Computed values

Formula, Symmetry, System, Theory, Result
Ti7NiSi8, Cm, -, GGA-PBEsol, a 9.883 Å; lattice constant b 7.232 Å; lattice parameter c 8.068 Å; volumetric mass density 4.496 g/cm³; mean nearest-neighbour (NN) spacing 2.447 Å; lattice angle β of the conventional cell 127.6 degrees
Sb6STe8, -, "sheet, +0.8% biaxial strain in its plane", GGA-PBEsol, EA 4.50 eV